Computed values

At the r²SCAN+rVV10 level, a surface Ti atom (bonded to 6 O; 1.5 Å below the adsorbate-free surface's top heavy atom) beside the adsorbed product of the step O-Ti(OMe)3* + H2O → O-Ti(OH)(OMe)2* + MeOH (earlier: Ti(OMe)4 monomer binds at O-H and loses OMe as MeOH) on hydroxylated anatase TiO2(001), with 4.7 terminal OH per nm² (coverage 0.78 per nm²) (remark: the real surface's full reconstruction is left out; the product may have lower forms) shows a d_min(Ti–O) of 1.77 Å and a max. Ti-O bond distance of 2.34 Å.